First-principles data

Formula	Space group	Case	Method	Remark	Net spin moment of the cell [μB]	Largest spin moment on one atom [μB]
Mg6SiO8	Fm-3m, #225	neutral Vac(Mg) defect, 60-atom cell	LDA	-	1.995	0.188
AgBC4N4	P-43m, #215	Te(B) defect, 1 in 4	r2SCAN	doubtful: the cell isn't fully relaxed	1	0.209